Calculated properties

According to r²SCAN ΔSCF on r²SCAN+rVV10 geometries, a Si atom (bonded to 3 H and N) of intact adsorbed SiH3(NEt2) on amorphous HfO2 with 6.7 OH groups/nm² (areal coverage of 0.84 per square nanometer) (remark: its lab check passed, but had no case like this; one small patch, and a learned potential made the glass) has a binding energy E_b of the silicon 2p3/2 level with respect to the vacuum level of the surface without adsorbates (calibrated to one measured line) of 105.71 eV.

At the RPBE//rev-vdW-DF2 level, the reaction CO2* → CO* + O* on Si-terminated tetragonal MoSi2(112) precovered with 9.7 CO per nm² (1.24 nm² surface supercell) (remark: the layer has a lower arrangement that the search missed; the surface itself rearranges; the layer rearranges into a higher form than its reference, and a lower one may exist; may include a further rebuilding of the surface) shows a saddle-point energy with respect to the gaseous reactant of 1.77 eV and a coverage-induced shift of the transition-state energy from its clean-surface value, both relative to the gas phase of 1.27 eV.

At the r2SCAN level, interstitial Mn in hexagonal La2O3 (space group P-3m1) shows a Q_Bader(Mn), q = -2 of -0.06 e.

At the r2SCAN level, the 10 non-hydroxyl O atoms (those within 4 Å of the defect) at interstitial H (charge -1; as a hydroxyl; nearest metals In at 2.6 Å, In at 2.6 Å, In at 2.6 Å, Ga at 2.8 Å and In at 2.9 Å) in non-crystalline In-Ga oxide of metal composition In:Ga = 2:1 (remark: not checked against measurements; a learned potential made the glass; it may ionize in a larger cell; metals trap two of the electrons, and in HSE06 such forms are almost never as stable as charge +1; without the cell's charged background, about 0.2 eV higher per unit of positive charge) shows a mean initial-state O 1s core-level shift (CLS) in binding energy vs. the same atoms without the defect of -0.38 eV.